Simulation summary

formula	space group	system	theory	theoretical bandgap [eV]	lab value
triclinic Hf2NbSe3Te3	#1	-	r2SCAN	0.0	-
tetragonal NaAlSe2(100) surface	#140	d_slab = 3.8 Å	HISS	4.1	-
monoclinic CoRuP2(001) surface	#11	d_slab = 17.3 Å	r2SCAN	0.0	-
antimonselite (antimony triselenide)	-	-	r2SCAN+D3(BJ)	1.1	band gap 1.2 eV (orthorhombic)
TiRu5Si4	P4/mmm	(101) surface, 11.5 Å film	HISS	0.0	-
Mg4Sc3Ag	P4/mmm	(110) surface, 7.4 Å film	r2SCAN+SOC	0.0	-
trigonal CsYMnBr6(11-20) surface	#149	d_slab = 14.0 Å	HSE06	4.7	-
monoclinic MgGe2O3	#12	-	r2SCANh	2.9	-
rhombohedral Sc4Zn3Si(10-10) surface	#166	d_slab = 5.4 Å	HSE06	0.0	-
orthorhombic HfZr5Al2N2	#38	-	r2SCAN	0.0	-
Fe5Sb2As2	Imm2	-	PBEsol+DMFT	0.0	-
tetragonal Mn2Fe5Al(100) surface	#139	d_slab = 5.8 Å	HSE06	0.0	-
Cr2Pt6B	-	film with its surfaces parallel to the (111) planes, ~14 Å thick, indexed on the ordered crystal's axes	HSE12	0.0	-
rhombohedral Nb4Rh(11-20) surface	#166	d_slab = 9.1 Å	r2SCAN-L	0.0	-
monoclinic SiGeC2	#8	-	HSE06	3.0	-
orthorhombic Mg2ZnS2Se	#36	-	vdW-DF-cx	2.8	-